Task: estimate the LAK on r²SCAN geometries result for an O atom (neighbours Zn at 1.96 Å (which has 3 O), In at 2.09 Å (5 O), In at 2.12 Å (5 O); 3.19 Å from the defect) at interstitial H (charge -1; as H on metal; nearest metals Zn at 1.6 Å, Zn at 1.7 Å, Ga at 3.7 Å, In at 3.8 Å and Zn at 3.9 Å) in InGaZnO$_{4}$ in a low-density amorphous state at 4.75 g/cm³ (remark: such values missed their lab check; a learned potential made the glass; usually not the lowest form at this charge; includes a lasting rearrangement of the glass).
Answer: ¹⁷O quadrupolar coupling constant C_Q 3.88 MHz and asymmetry parameter η of the electric field gradient tensor 0.64